First-principles data

At the DFT (PBEsol) level, NiAl (CsCl prototype) with Al replaced by P at the Σ5 [001](210) STGB (GB solute coverage = 1.36 atoms nm⁻²) (remark: not checked against measurements) shows a most-stable-site segregation energy, bulk NiAl same-site reference, negative when bound of -0.91 eV.